compound; case; functional; remark; result
reaction Mo(N(CH3)2)4* → Mo(N(CH3)2)3* + N(CH3)2* on Mo(321) precovered with 3.0 N(CH3)2 per nm²; supercell area of 1.67 nm²; harmonic transition-state theory on rev-vdW-DF2; "this method missed its lab check on clean surfaces' barriers; may be too fast, as any rise to the separated fragments isn't counted"; "log10 of the forward rate constant in s⁻¹ (200 °C) 9.9; log10 of the forward rate constant in s⁻¹ (300 °C) 10.5; log10 of the forward rate constant in s⁻¹ (400 °C) 10.9; log10 of the reaction probability per collision from the gas (300 °C, if the layer doesn't block it) 0.0"
surface reaction HCOOH(ads) → CHOH(ads) + O(ads) on Ir(111) precovered with 1.2 ethylcyclopentadienyl groups per nm²; supercell area of 1.61 nm²; harmonic transition-state theory on RPBE//rev-vdW-DF2; the reactant is unbound in this method, so this means little; "log10 of the forward rate constant in s⁻¹ (200 °C) 1.9; log10 of the forward rate constant in s⁻¹ (300 °C) 3.6; log10 of the forward rate constant in s⁻¹ (400 °C) 4.9"
reaction Rh(acac)(cod)* → Rh(acac)* + cod* on Rh(211) precovered with 7.3 CO per nm²; 1.78 nm² cell, acac: acetylacetonate, cod: 1,5-cyclooctadiene; harmonic transition-state theory on r2SCAN+rVV10//rev-vdW-DF2; "the same calculation in rev-vdW-DF2 missed its lab check on clean surfaces' barriers; DFT didn't follow the whole path; the slab's lower magnetic state isn't used; may be too fast, as any rise to the separated fragments isn't counted"; "log10 of the forward rate constant in s⁻¹ (200 °C) -15.2; log10 of the forward rate constant in s⁻¹ (300 °C) -10.3; log10 of the forward rate constant in s⁻¹ (400 °C) -6.8; log10 of the reaction probability per collision from the gas (300 °C, if the layer doesn't block it) -7.0"
reaction Ru(cymene)(tmm)* → Ru(cyclo[C(CH(CH3)2)CHCHC(CH2)CHCH])(tmm)* + H* on Ru(0001) precovered with 10.1 H per nm²; 1.59 nm² cell, cymene: p-cymene, tmm: trimethylenemethane; harmonic transition-state theory on optB88-vdW//rev-vdW-DF2; "the same calculation in rev-vdW-DF2 missed its lab check on clean surfaces' barriers; the search may have missed a lower arrangement of the layer; may be too fast, as any rise to the separated fragments isn't counted"; "log10 of the forward rate constant in s⁻¹ (200 °C) 10.1; log10 of the forward rate constant in s⁻¹ (300 °C) 10.6; log10 of the forward rate constant in s⁻¹ (400 °C) 11.0"